Compound, Symmetry, experimental value, Functional, Result
tetragonal Tc7Ni9, No. 139, -, DFT (r2SCAN), bulk modulus B0 252 GPa
orthorhombic Os2Si3, No. 60, "band gap = 2.3 eV (direct, approximate)", hybrid DFT (HSE06), theoretical electronic band gap 1.43 eV
orthorhombic Y3ZnN, No. 62, -, DFT (r2SCAN), theoretical electronic band gap 0.00 eV
tetragonal Cd3Mn2Te5 (100) surface, No. 119, -, DFT (r2SCAN), surface formation energy 0.33 J/m²
tetragonal TiHg, No. 123, -, DFT (r2SCAN), "spectral width of the hyperbolic region 0.00 eV; metric chroma (C*) 5; CIELAB L* 76; a* (CIE 1976 L*a*b*) -2; b* 5; minimum principal-axis plasma energy ħω_p,min 3.44 eV"
spinel CdAl2S4, Fd-3m, -, DFT (r2SCAN), "r2SCAN-BTE κl ∥ a at 300 K 7.33 W/(m K); lattice thermal cond. κ_latt ∥ b (T = 300 K, r2SCAN, Boltzmann eq.) 7.33 W/(m K); lattice thermal conductivity κL in the c direction at 300 K from the phonon BTE with the r2SCAN functional 7.33 W/(m K); thermal-conductivity-weighted median phonon mean free path at 300 K from r2SCAN BTE calculations 75.7 nm; isotopically pure average lattice thermal conductivity at 300 K (r2SCAN, BTE) 7.41 W/(m K); proportion of heat-carrying phonon scattering due to four-phonon interactions in an r2SCAN BTE calculation at 300 K 4.0 %"
trigonal Cd2MnTe3, No. 156, -, r²SCAN+rVV10, "largest site-resolved magnetic moment 4.38 μB; μ_0M_s 0.00 T; lowest energy among non-FM spin configurations, referenced to FM -45 meV per magnetic atom"
orthorhombic LaSe2, No. 71, -, r²SCAN+rVV10, average volume per atom 29.2 Å^3/atom